DFT results

compound & case & functional & remark & oxygen-17 quadrupolar coupling C_Q [MHz] \\
\hline
amorphous InGaZnO4 of low density (4.75 g/cm³) & O atom (bonded to 1 In and 2 Zn; 2.76 Å from the defect) at an O vacancy holding one H (charge +1; as H on metal; the missing O was bonded to 1 Ga and 3 Zn; nearest metals Ga at 1.7 Å, Zn at 2.0 Å, Zn at 2.3 Å, Zn at 2.6 Å and Ga at 3.8 Å) & HSE06 on r²SCAN geometries & such values missed their lab check; a learned potential made the glass & 5.92 \\